First-principles data

compound; symmetry; system; method; calculated band gap [eV]
Ba2RhNi; R3m, no. 160; (11-20) slab, film thickness 4.2 Å; r2SCAN+rVV10; 0.0
Tl2HfBr2I4; C2/m; -; WC; 2.1
ThS2; Fm-3m, no. 225; (110) slab, film thickness 11.7 Å; PBEsol; 1.7
Mg2Ga2Al3; C2/m, no. 12; (100) slab, film thickness 4.7 Å; LDA; 0.0
Mg2PtAg3O6; C2/m, no. 12; (100) slab, film thickness 7.6 Å; HSE06; 0.0
V2MoCr; Fm-3m, no. 225; (110) slab, film thickness 6.3 Å; HSE06; 0.0
Ti6Nb3FeCo2; Cmmm; -; PBEsol; 0.0
CdHg4SSe4; I-4m2; (100) surface, 4.3 Å film; PBEsol; 1.2